Computed values

Task: estimate the PET-OMAD-S (machine-learned potential) result for monoclinic ordered ZrTaPt<sub>2</sub>Si<sub>0.5</sub>Ge<sub>1.5</sub> [Pm] (superlattice, 1/1 stacking).
Answer: volume 16.0 Å³/atom

Q: What does r2SCAN give for monoclinic ordered Cs<sub>0.5</sub>Rb<sub>1.5</sub>PtBiSb [Cm] (superlattice, 2/2 stacking) (remark: doubtful: the k-mesh, or the interpolation on it, may be too coarse)?
A: The volume is 37.6 Å³/atom.